With r2SCAN, we obtain for dissolved Ge in TiSi2 [Cmcm] (rich limits set by the pure elements or spontaneous vacancies, ignoring other compounds) (remark: this method missed its lab check) a Q (V_Si mechanism, equilibrium, Ti-rich, from the most stable site) of 0.86 eV and an equilibrium activation energy Q for diffusion via Si vacancies in the Si-rich limit, measured from its lowest-energy site of 1.57 eV.